Calculated properties

| Formula | Space group | System | Functional | Remark | Result |
|---|---|---|---|---|---|
| bulk InF3 | R-3c | etch reaction InF3(s) + TMEDA(g) → InF3(TMEDA)(g) (TMEDA = tetramethylethylenediamine) | r²SCAN+rVV10 | - | overall ΔE per removed atom 1.12 eV |
| bare W(110) surface | - | reaction MoCl5 → MoCl4* + Cl* at a full inhibitor layer of (dimethylamino)trimethylsilane (bound by SiMe3(NMe2) → SiC5H14N* + ½ H2; 2.0 per nm²), 1.48 nm² periodic slab model | rev-vdW-DF2//r²SCAN+rVV10 | not checked against measurements; from a constrained structure, not a true saddle; its electronic state is in doubt; the inhibitors move aside, over an unknown barrier | activation barrier relative to the adsorbed state 0.19 eV |
| baddeleyite-type HfO2 | - | Al_Hf-H_i, charge 0, atom: Al with 6 O at 1.87 to 2.18 Å, part of the defect | r²SCAN | - | ground-state q_Bader(Al) 2.52 e |
| the aqueous cleavage of the Si-O bond of Si(OSiH3)2(CH3)-OSiH3 (a cluster model of a low-k organosilicate) by NH2OH (by its O) | - | 3 further explicit waters, etchant at 1 mol/L, associative path | ωB97M-V/SMD//B3LYP-D4 | this method missed its lab check | Gibbs free energy of association of the separated reactants into the reactant complex at 25 °C 30.6 kJ/mol; G(TS1) − G(separated reactants) for Si–O formation at 25 °C 53.3 kJ/mol; Gibbs free energy of the intermediate (adduct) relative to the separated reactants at 25 °C 51.1 kJ/mol; ΔG(separated reactants → TS2) for Si–O bond cleavage with transfer of hydrogen at 25 °C 97.9 kJ/mol; G_rel of the product complex (25 °C, reference: infinitely separated reactants) 49.3 kJ/mol |
| zinc blende GaAs | - | vanadium substitutional on Ga, neutral defect with 2 unpaired electrons, concentration 1 × 10²⁰ cm⁻³ | r²SCAN + T-matrix and Boltzmann transport | this method missed its lab check; leaves out scattering by the defect's spin or reorientation | κ_L (300 K, defect mass perturbation only) 41.1 W/m-K; κ_lat at 300 K with the defect modeled as a pure force-constant perturbation 34.3 W/m-K |
| gas-phase reaction Li(OtBu) → Li(OH) + Me2C=CH2 | - | - | CCSD(T)//PBE0-D3(BJ) | not checked against measurements | reaction enthalpy ΔH_r at T = 298 K 63.8 kJ/mol |
| silicon (100) surface in the 2×1 reconstruction with one hydrogen atom at each end of every dimer | - | etch step F2(g) → F (on a further Si and a further Si) + F (on the site's neighbour Si), with the surface's Si-Si parted (the first reaction of F2 near the Si-Si back bond of (*Si)2(*SiH)SiH; biaxially strained by +2%), lateral cell size: 1.23 nm² | r²SCAN+rVV10 | its k-points omit Γ, so the gap may be too wide | energy of the highest occupied state of the initial slab, referenced to vacuum -5.44 eV; lowest unoccupied orbital energy of the initial slab on the absolute vacuum scale -3.79 eV |
| two-atom system of uncharged Sc and Mo in free space | - | sign convention: + for a positive Mo end, state: lowest found | scalar-relativistic r²SCAN | - | dipole moment at a separation of 1.2 Å 0.40 D; dipole moment at a separation of 1.3 Å -0.23 D; dipole moment at a separation of 1.4 Å -0.83 D; dipole moment at a separation of 1.5 Å -1.35 D; dipole moment at a separation of 1.6 Å -1.78 D; dipole moment at a separation of 1.8 Å -2.42 D |
| amorphous InGaZnO_x (In/Ga/Zn molar ratio 5/1/3) | - | O atom (bonded to 1 In, 1 Ga and 1 Zn at 1.82 to 2.03 Å), sample 2, generated by quenching, no defect introduced | LAK on r²SCAN geometries | such values missed their lab check; a learned potential made the glass | ¹⁷O NMR quadrupolar coupling parameter C_Q 4.93 MHz |
| anatase modification of TiO2 | - | (001) film, -0.5% epitaxial strain, I41/amd phase, ideal anatase axes, a ≤ b | r²SCAN+rVV10 | this method missed its lab check; r2SCAN+rVV10 missed a lab check of how strain shifts anatase's soft mode | soft-mode frequency (E ∥ a) 249 cm^-1; soft phonon frequency for polarization along b 249 cm^-1; soft-mode frequency along the c axis 337 cm^-1; soft-mode fraction of the ionic dielectric constant along a 0.78; soft-mode share of the b-axis lattice permittivity 0.78; ratio of the soft-mode dielectric strength to the ionic permittivity along c 1 |
| single W adatom on Mo(110) with Co in a quarter of its top layer | - | - | transition-state theory on r²SCAN+rVV10 with PBEsol's prefactor | not checked against measurements; the added element's arrangement is assumed; the prefactor is assumed, and may be tenfold off | single-path rate of place exchange between adatom and surface atom at 25 °C 3.5e-11 s⁻¹; single-path rate of place exchange between adatom and surface atom at 100 °C 1.4e-06 s⁻¹; single-path rate of place exchange between adatom and surface atom at 250 °C 0.24 s⁻¹; single-path rate of place exchange between adatom and surface atom at 400 °C 190 s⁻¹ |
| gas-phase dissociative ionization e⁻ + SeMeCl → SeCl + CH3⁺ + 2 e⁻ | - | - | PBE0-D3(BJ)//ωB97X-D3(BJ) | not checked against measurements | thermodynamic energy threshold E_thr at 0 K 12.57 eV |
| the reaction CCHCHCHCHC* → CCHCHCHCC* + H* on Si-terminated TiSi(210) (axes b < c < a) | - | - | rev-vdW-DF2 | not checked against measurements | ΔE of reaction with adsorbates at infinite separation 0.48 eV |
| gaseous SnBr2 | - | name: tin dibromide | ωB97M-V//ωB97X-D3(BJ) | not checked against measurements | IP_vert 9.66 eV; ionization energy (adiabatic) 9.48 eV; vertical first electron affinity 1.50 eV; adiabatic electron affinity (AEA) 1.73 eV; anion vertical detachment energy 1.86 eV |
| the reaction NiCl2* + H* → NiCl* + HCl* on Al/Ni-terminated NiAl(110) | - | - | harmonic transition-state theory on RPBE//rev-vdW-DF2 | - | log10 k_fwd (s⁻¹ per site, unit coverages) at 200 °C 1.2; log10 k_fwd (s⁻¹ per site, unit coverages) at 300 °C 3.5; log10 k_fwd (s⁻¹ per site, unit coverages) at 400 °C 5.1; lg(k_rev/s⁻¹) at 300 °C, site-normalised, unit coverages 11.0 |
| Σ25 (430)[001] symmetric tilt grain boundary in diamond-cubic C | - | - | r²SCAN | not checked against measurements | σ_GB (grain boundary energy) 3.778 J/m²; boundary excess volume V_xs per unit area 0.06 Å |
| wurtzite AlN with B on 12.5% of the cation sites | - | stress-free, one quasi-random Al42B6N48 cell | r²SCAN+rVV10 | - | V/N_cation 19.51 Å³; c/a 1.605; mean u parameter 0.3811 |
| solid Sn(C4H10Se)2Cl4 (C4H10Se has SMILES CC[Se]CC) | - | molecular solid, space group: P21/c, formula units per primitive cell: 2 | rev-vdW-DF2 | this method missed its lab check on differences between like compounds; this functional's sublimation energies depend on the pseudopotentials | magnitude of the static lattice energy (vibrations neglected) 161.9 kJ/mol; solid-to-gas enthalpy change at 298 K 157.7 kJ/mol; energy cost of breaking up the lattice into free molecules without geometry relaxation 173.1 kJ/mol; energy change on relaxing an isolated molecule from its crystal geometry -11.2 kJ/mol |
| the gas-phase ligand exchange RhF6 + Al(CH3)2Cl → RhClF5 + Al(CH3)2F | - | - | ωB97X-D3(BJ) | - | r(Rh–Cl) for the bond formed in the first product 2.37 Å; MBO(Rh–Cl) for the new bond in the first product 0.64; partial atomic charge (Hirshfeld) on Rh in product 1 0.86 e; Al-F bond length in the second product (bond formed by the reaction) 1.67 Å; Mayer's bond order for the new aluminum-fluorine bond in the second-listed product 1.06; net charge on Al in the second product from Hirshfeld population analysis 0.65 e |
| sapphire (Al2O3) | - | point defect Fe_Al, charge 0, spin 5/2, about C3 symmetry, nucleus: Al with 6 O at 1.84 to 1.97 Å, 3.22 Å from the atom with the most spin, mean of 3 alike | DD-PBE0 on HSE06 geometries | - | ²⁷Al quadrupolar coupling constant 2.10 MHz; N↑ − N↓ in the atom's Voronoi cell 0.003 electrons |
| amorphous indium zinc oxide (1:3 In:Zn) with one O replaced by F | - | O site with initial bond lengths O–Zn 1.95, 2.00, 2.03 Å and O–In 2.05 Å, Fermi level at the CBM, chemical potentials from ½F2 and ½O2 | HSE | a learned potential made the glass; not checked against measurements; one site in one model | formation energy in charge state +1 -0.80 eV |
| reaction Ru(dmbd)(CO)3(g) + 3 H2(g) → Ru(s) + 2 C2H4(g) + 3 CO(g) + 2 CH4(g) | - | dmbd: 2,3-dimethylbutadiene | ωB97M(2) with measured sublimation enthalpies | the same calculation in ωB97M-V missed its lab check | ΔH_298K for the reaction 1.33 eV |
| wurtzite AlN with Nd on 16.7% of the cation sites | - | stress-free, one quasi-random Al40Nd8N48 cell, uniform polarization reversal through the layered hexagonal structure | GGA-PBEsol | not checked against measurements | ferroelectric switching barrier 250.5 meV per formula unit; energy of the switched state referenced to the as-built state, dopants staying on the same sites 9.4 meV per formula unit; spontaneous polarization P_s (half the switched charge along c) 120.6 μC/cm² |
| bare Si0.5Ge0.5(100) slab with surface dimers buckled in a p(2 × 2) pattern | - | O atom (bonded to H and C) of intact adsorbed acetic acid, surface concentration Γ = 0.82 nm⁻² | r²SCAN ΔSCF on r²SCAN+rVV10 geometries | one random arrangement of the alloy; less sure, as electrons probably drifted into a level that the hole pulls down | E_B(O 1s) (adsorbate-free surface E_vac = 0, calibrated to one experimental line) 538.99 eV |
| wurtzite GaN with Sc on 50% of the cation sites | - | (0001) film at +3% biaxial strain, one quasi-random Ga24Sc24N48 cell | r²SCAN+rVV10 | not checked against measurements | longitudinal wave velocity along the c axis at constant electric displacement 6.79 km/s |
| N(CH3)2(ads) on Al3Sc(111) with Al/Sc termination | - | - | rev-vdW-DF2 | - | shortest N–Al bond length between adsorbate and surface 2.00 Å; shortest N–Sc bond length between adsorbate and surface 2.31 Å; r_max(C–H), adsorbate-internal bonds 1.11 Å; carbon–nitrogen bond length in the adsorbate 1.48 Å |
| single-silanol-terminated (101) surface of α-cristobalite SiO2 with a hydroxyl density of 4.9 nm⁻² | - | etch step (*NH)SiF3 + HF(g) + H2O(g) → *NH2 + H2O(g) + SiF4(g) (HF breaking the last Si-N back bond, with H2O as the proton's relay), lateral cell size: 1.63 nm² | r²SCAN+rVV10 | this method missed its lab check on barriers; a lower path may exist | E_a (from the adsorbed state) 0.76 eV; E_TS (relative to separated reactants) -0.59 eV; activation energy E_a of the reverse reaction from an intermediate 0.98 eV; overall barrier height (greatest energy of any state above any preceding one, desorption steps included) 0.91 eV |
| gaseous InCl(NH2)2 | - | name: diamidochloroindium | ωB97M-V without VV10//ωB97X-D3(BJ) | - | μ 3.33 D |
| gaseous CoHCp(OH)(CO) | - | - | ωB97X-D3(BJ) | - | dipole moment μ 3.26 D |
| hfac* + H2O* → Hhfac* + OH* on Ir(111) | - | Hhfac: hexafluoroacetylacetone (enol), hfac: hexafluoroacetylacetonate | rev-vdW-DF2 | this method missed its lab check; a lower minimum lies just before the saddle; the top lies below the separated reactants or products | reaction barrier referenced to the separately adsorbed reactants 0.12 eV |
| m-ZrO2 | - | point defect Au_i | r²SCAN with HSE06 band edges | a lower state may be missing; the carriers may be the host's own; an unsure finite-size correction; such peaks were too low in GaN | PL peak position for radiative electron capture by the +3 charge state 1.74 eV |
| reaction Ti(CH3CH(CH3)O)3* → Ti(CH3CH(CH3)O)2* + CH3CH(CH3)O* on Al-terminated γ-TiAl(110) | - | - | r²SCAN+rVV10//rev-vdW-DF2 | this method puts whole depositions too far uphill; the energy of spin polarization is rev-vdW-DF2's; the slab's lower magnetic state isn't used | ΔE of reaction with adsorbates at infinite separation 0.53 eV |